Simulation summary

1. monoclinic BaSrBi$_{4}$O$_{12}$ (space group No. 12): HSE06 computed E$_{g}$ (direct) 2.763 eV